With r2SCAN+rVV10//rev-vdW-DF2, we obtain for the surface reaction PH(ads) → H(ads) + P(ads) on Ru(0001) (remark: not checked against measurements) a reaction energy (each species adsorbed separately) of -0.63 eV.